Computed values

formula & symmetry & case & theory & bulk elastic modulus [GPa] \\
\hline
Zn$_{3}$PAs & Cmme & - & PET-MAD-S 1.6 (machine-learned potential) & 73 \\
Ni2CuSn & Pm-3m & - & PET-OMat-S (machine-learned potential) & 142 \\
HfNbO4 & Pc & - & SevenNet-l3i5 (machine-learned potential) & 182 \\
AuCd & Pm$\bar{3}$m & on the lattice of AuZn & PET-OMat-S (machine-learned potential) & 237 \\